When Mg(BF4)I (space group P3) is calculated with r2SCAN, the ρ is 3.02 g/cm³, the decomposition energy ΔE_d (compound minus competing phases) is 57 meV atom⁻¹ and the crystal binding energy relative to isolated atoms is 4.60 eV/atom. When Mo2AlC MAX phase is calculated with r2SCAN, the ρ is 7.26 g/cm³, the crystal binding energy relative to isolated atoms is 5.79 eV/atom and the D(E_F) is 0.43 per eV per atom. We ran r2SCAN on tetragonal LiTa4C5 (space group I4/m) and found that its ρ is 12.03 g/cm³, its crystal binding energy relative to isolated atoms is 7.63 eV/atom and its D(E_F) is 0.183 per eV per atom. We ran r2SCAN+rVV10 on orthorhombic UMoO5 (space group P2221) and found that its ρ is 7.12 g/cm³ and its crystal binding energy relative to isolated atoms is 6.60 eV/atom. When triclinic CrVO2F4 (space group P1) is calculated with r2SCAN+rVV10, the ρ is 3.86 g/cm³, the decomposition energy ΔE_d (compound minus competing phases) is 2 meV atom⁻¹ and the crystal binding energy relative to isolated atoms is 5.14 eV/atom. When monoclinic Mg2ZrBr6 (space group P21/m) is calculated with r2SCAN+rVV10, the ρ is 4.34 g/cm³, the decomposition energy ΔE_d (compound minus competing phases) is 20 meV atom⁻¹ and the crystal binding energy relative to isolated atoms is 3.68 eV/atom. We ran r2SCAN on MnSnN2 (space group Pna21) and found that its ρ is 5.96 g/cm³, its decomposition energy ΔE_d (compound minus competing phases) is 128 meV atom⁻¹ and its crystal binding energy relative to isolated atoms is 4.19 eV/atom. We ran r2SCAN on orthorhombic UIrSi (space group Pnma) and found that its ρ is 13.83 g/cm³ and its D(E_F) is 0.47 per eV per atom. When hexagonal Y7Rh3 (space group P63mc) is calculated with PBE, the ρ is 5.93 g/cm³, the decomposition energy ΔE_d (compound minus competing phases) is 1 meV atom⁻¹, the crystal binding energy relative to isolated atoms is 5.24 eV/atom and the D(E_F) is 0.71 per eV per atom. We ran PBEsol on β-Cu2P2O7 and found that its ρ is 4.08 g/cm³. Measurements on Cu2P2O7 (C2/c) find a density of 4.15 g/cm³. When β-W-type Nb3In is calculated with PBE, the ρ is 8.66 g/cm³, the decomposition energy ΔE_d (compound minus competing phases) is 22 meV atom⁻¹, the crystal binding energy relative to isolated atoms is 5.80 eV/atom and the D(E_F) is 1.77 per eV per atom. When KEuTiO4 (space group P4/nmm) is calculated with r2SCAN, the ρ is 5.27 g/cm³ and the crystal binding energy relative to isolated atoms is 5.74 eV/atom. When tetragonal MgCdTe2 (space group I-42d) is calculated with r2SCAN+rVV10, the ρ is 4.79 g/cm³, the decomposition energy ΔE_d (compound minus competing phases) is 3 meV atom⁻¹ and the crystal binding energy relative to isolated atoms is 2.81 eV/atom. We ran r2SCAN+rVV10 on Co2N (space group Pnnm) and found that its ρ is 8.05 g/cm³, its decomposition energy ΔE_d (compound minus competing phases) is 166 meV atom⁻¹, its crystal binding energy relative to isolated atoms is 4.78 eV/atom and its D(E_F) is 0.32 per eV per atom. Measurements on Co2N (Pnnm) find a density of 7.66 g/cm³ (X-ray density). We ran PBEsol on trigonal TiCrAs2 (space group P-3m1) and found that its ρ is 6.38 g/cm³ and its D(E_F) is 0.52 per eV per atom. When orthorhombic Li3In2GaSn3 (space group Imm2) is calculated with r2SCAN, the ρ is 5.18 g/cm³, the crystal binding energy relative to isolated atoms is 2.74 eV/atom and the D(E_F) is 0.032 per eV per atom.